{"formula": "Ca1 O6 Pt1 W1", "sg": "P312, trigonal", "xc": "PET-OMat-S (machine-learned potential)", "second-order elastic constant C44 [GPa]": 40.49, "VRH Poisson's ratio": 0.307, "speed of sound (longitudinal, polycrystalline) [km s⁻¹]": 4.695, "transverse acoustic velocity vT in polycrystalline form [km s⁻¹]": 2.478, "Debye temperature derived from elastic moduli [K]": 346.0}
{"formula": "chalcopyrite silver aluminum sulfide", "case": "+2% uniaxial strain along [001]", "xc": "DFT-r2SCAN", "lowest ω_opt(Γ) (< 0 if imaginary) [cm^-1]": 38.34, "⟨ε∞⟩": 5.260, "directionally averaged long-wavelength refractive index": 2.293, "birefringence Δn (ne − no)": -0.058, "measured": "unstrained AgAlS2 (chalcopyrite, I-42d): refractive index = 2.3"}
{"formula": "Ag1 La2 Mg3", "sg": "Pmm2, orthorhombic", "xc": "DFT-HSE06", "average volume per atom [Å³/atom]": 27.4}
{"formula": "As1 Pd1 Y1", "sg": "F-43m, cubic", "xc": "DFT-HSE06", "formation energy from the elements [eV atom⁻¹]": -1.35}
{"formula": "Ag1 Ba1 Sc1 Se1 Te2", "sg": "Cmcm, orthorhombic", "xc": "DFT-r2SCAN", "hole effective mass (harmonic mean over directions) [m₀]": 0.339, "frequency of the highest optical mode at Γ in the computed cell [cm^-1]": 214.8, "ΔH_mix relative to BaScAgSe3 (Cmcm) and BaScAgTe3 (Cmcm) [meV/atom]": 0.745}
{"formula": "laitakarite (Bi4Se2S)", "case": "at 1.5 GPa", "xc": "r2SCAN+rVV10", "DOS within ~0.2 eV of EF [states/eV per atom]": 0.082}
{"formula": "Cd4 S1 Se3", "sg": "R3m, rhombohedral", "case": "+2% biaxial strain in the (0001) plane", "xc": "DFT-r2SCAN", "remark": "without LO-TO splitting", "top zone-centre optical mode [cm^-1]": 268}
{"formula": "Ag3 Ga3 S3 Se1 Te2", "sg": "P31m, trigonal", "case": "on the lattice of In3Ga3S3Te2Se", "xc": "DFT-r2SCAN", "DOS within ~0.4 eV of EF [states/eV per atom]": 0.463}
{"formula": "Au2 Ba1 Cd1 Zn1", "sg": "F222, orthorhombic", "xc": "DFT-PBEsol", "remark": "doubtful: it relaxed to a cell whose proportions differ from the given one's by over 8%", "DOS within ~0.2 eV of EF [states/eV per atom]": 0.426}
{"formula": "Ge1 Si3 W1 Zr3", "sg": "Pm, monoclinic", "xc": "DFT-HSE06", "remark": "doubtful: it includes the strain energy of another functional's geometry", "formation energy from the elements [eV atom⁻¹]": -0.64}
{"formula": "C1 Ge1 Si2", "sg": "P-4m2, tetragonal", "xc": "DFT-PBEsol", "DOS within ~0.4 eV of EF [states/eV per atom]": 0.196}
{"formula": "InGaV2O8", "sg": "C2/m", "xc": "DFT-HSE06", "computed Eg (direct) [eV]": 4.900}